DFT results

According to PBEsol, Mg3ZnS2Te2 in Pmm2 has a static permittivity of 8.6.
According to HSE06, Pb2AlTaO6 in Fm-3m (under 4.5 GPa pressure) has a volume of 11.8 Å³ per atom.
At the MACE-MPA-0 (machine-learned potential) level, Ag4Cl3Br in I-42m (+0.75% uniaxial strain parallel to [001]) shows a volume of 29.0 Å³ per atom.
At the r²SCAN level, Mg2STe in R-3m shows a lowest optical phonon at the zone centre (negative if imaginary) of 66.16 cm⁻¹.
According to optB88-vdW, CaGa2S2Se2 in Cccm has a hole mass (harmonic mean over directions) of 0.679 m_e.
According to optB88-vdW, GeSc2S4 in R3m has a volume of 21.9 Å³ per atom.
At the PET-MAD-S 1.6+D3(BJ) (machine-learned potential) level, Cu4Zn2Sn2Se7S in P1 shows a volume of 22.3 Å³ per atom.
At the r²SCAN level, Ta3Zr2CN4 in P3m1 shows a resistivity at 300 K of 55.1 μΩ cm.